We ran r2SCAN+rVV10 on the (110) facet of Ba3MgTl in Pmc2_1, no. 26 and found that its γ_surf is 0.49 J/m^2.
When the (130) facet of Ta3SnC in Cmcm, no. 63 is calculated with r2SCAN meta-GGA, the γ_surf is 1.53 J/m^2.
We ran r2SCAN meta-GGA on the (331) facet of PaTiTc2 in Fm-3m, no. 225 and found that its γ_surf is 1.78 J/m^2.
We ran r2SCAN meta-GGA on the (01-12) facet of Ni2In3 in P-3m1, no. 164 (no spin) and found that its γ_surf is 1.18 J/m^2.
We ran r2SCAN+rVV10 on the (102) facet of KBa8Ag7Te8F8 in I-4m2, no. 119 and found that its γ_surf is 0.47 J/m^2.
When the (110) facet of ZrMoN2 in Pnma, no. 62 is calculated with r2SCAN meta-GGA, the γ_surf is 2.15 J/m^2.
We ran r2SCAN+rVV10 on the (21-30) facet of Cs3K in P6_3/mmc, no. 194 (remark: perhaps lowered by a distortion) and found that its γ_surf is 0.11 J/m^2.
We ran DFT-LDA on the (20-1) facet of Pt2Ge5 in C2/c, no. 15 and found that its γ_surf is 0.86 J/m^2.
When the (101) surface of NiPtGe2 in P21/m (no spin) is calculated with r2SCAN meta-GGA, the γ_surf is 1.30 J/m^2.
We ran r2SCAN meta-GGA on the (100) facet of ScRh4In3 in I4/mmm, no. 139 and found that its γ_surf is 1.42 J/m^2.
We ran r2SCAN meta-GGA on the (001) surface of Ag3Hg2In3Te8 in P-4 and found that its γ_surf is 0.13 J/m^2.
We ran r2SCAN meta-GGA on the (150) surface of Hf2CuN in Cmcm and found that its γ_surf is 1.76 J/m^2.
When the (105) facet of lanthanum oxytelluride in I4/mmm, no. 139 is calculated with r2SCAN meta-GGA, the γ_surf is 0.76 J/m^2.
When the (001) facet of Li2ZnSiTe4 in I-42m, no. 121 is calculated with r2SCAN meta-GGA, the γ_surf is 0.37 J/m^2.
We ran r2SCAN meta-GGA on the (110) surface of BaPb7Zr4Ti4O24 in Fmm2 and found that its γ_surf is 1.20 J/m^2.
When the (100) facet of thulium bismuthide in Fm-3m, no. 225 is calculated with r2SCAN meta-GGA, the γ_surf is 0.56 J/m^2.
When the (112) facet of InAlP2 in P-4m2, no. 115 is calculated with r2SCAN meta-GGA, the γ_surf is 0.86 J/m^2.
When the (110) surface of RuGe2 in C2/m is calculated with RPBE, the γ_surf is 1.01 J/m^2.
When the (10-11) facet of WCo in P6_3/mmc, no. 194 (no spin) is calculated with DFT (PBEsol), the γ_surf is 3.60 J/m^2.
We ran DFT-LDA on the (110) facet of Ti2Ta3Mo4 in I4/mmm, no. 139 and found that its γ_surf is 2.68 J/m^2.
We ran r2SCAN meta-GGA on the (10-11) surface of Ti2AlN in P63/mmc and found that its γ_surf is 2.09 J/m^2.
When the (100) facet of RuTeSe in P2_13, no. 198 is calculated with r2SCAN meta-GGA, the γ_surf is 0.95 J/m^2.
When the (001) facet of KRh2P2 in I4/mmm, no. 139 is calculated with r2SCAN meta-GGA, the γ_surf is 0.39 J/m^2.
When the (01-13) facet of InGe2SbTe5 in P3m1, no. 156 is calculated with r2SCAN+rVV10, the γ_surf is 0.37 J/m^2.